Calculated properties

crystal  case  method  remark  substrate-clamped piezoelectric constant d33,f in the out-of-plane direction [pm/V]
wurtzite Al0.67Sc0.33N with 16.7% Ga on the cation sublattice  (0001) film, +3% biaxial strain, one Al24Sc16Ga8N48 SQS, single-domain  DFT (r2SCAN)  the same calculation in r2SCAN+rVV10 missed its lab check  20.64